DFT results

- bare β-Si3N4(0001), surface Si atom (bonded to 3 N, and to O of the adsorbate; 1.6 Å below the adsorbate-free surface's top heavy atom) beside adsorbed atomic O, coverage 0.67 per nm²: r2SCAN+rVV10 (remark: the surface is metastable, as it has a lower form; a bond of the surface opens) shortest bond length Si-N 1.72 Å, longest bond length Si-N 1.77 Å, bond length Si-O (to the adsorbate) 1.67 Å